{"compound": "wurtzite GaN", "system": "Ga-site Co (CoGa), charge +1, spin 5/2, about C3v symmetry, nucleus: Ga with 4 N at 1.94 to 1.96 Å, 5.2 Å from the atom with the most spin", "method": "hybrid DFT (HSE06)", "⁶⁹Ga quadrupolar coupling constant CQ [MHz]": 5.65, "quadrupole asymmetry parameter": 0.00, "Voronoi atomic spin population ρ [electrons]": -0.001, "site-projected net spin of p character (PAW sphere) [electrons]": -0.001}
{"compound": "the aqueous cleavage of the Zn-O bond of Zn(OH)(H2O)2-OZn(OH)(H2O)2 (a cluster model of an oxide of In, Ga, Zn or Sn, such as IGZO or ITO) by HF with H3O⁺", "system": "3 further explicit waters, etchant at 1 mol/L, its parts already together, a path on which the metal first binds the new group", "method": "ωB97M-V/SMD//B3LYP-D4", "remark": "this method missed its lab check; includes the metal's uptake of water; the metal may hold too few waters; forms with a further bridge, which can be much lower, were left out", "free energy of the pre-reaction complex with respect to the isolated reactants at 25 °C [kJ mol⁻¹]": -110.4, "G(intermediate) − G(separated reactants) at 25 °C (bond intact, new non-aqua ligand on the metal) [kJ mol⁻¹]": -114.6, "Gibbs energy at 25 °C of the second transition state, where the zinc–oxygen bond breaks, referenced to infinitely separated reactants [kJ mol⁻¹]": -80.8, "Gibbs free energy change from the separated reactants to the product complex at 25 °C [kJ mol⁻¹]": -101.3}
{"compound": "NiAl (CsCl prototype), Σ3 (111)[11̄0] symmetric tilt grain boundary, Zn on Al site", "system": "1 solute atom per 0.57 nm²", "method": "DFT (r2SCAN)", "remark": "not checked against measurements", "impurity segregation energy at the most favourable site with respect to a substitutional lattice site in bulk NiAl (negative = exothermic) [eV]": 0.01}
{"compound": "AlMe2(OiPr) adsorbed on Ge(100)-(2×1), with one Cl on each dimer atom", "system": "coverage 0.78 per nm², intact", "method": "r²SCAN+rVV10", "remark": "at best metastable, as a reacted form is lower in r2SCAN+rVV10", "surface deformation energy [eV]": 0.01, "E_def(adsorbate) [eV]": 0.05, "interaction term of the adsorption energy, with adsorbate and surface in their deformed geometries [eV]": -0.54, "nonlocal dispersion contribution to the adsorption energy [eV]": -0.34}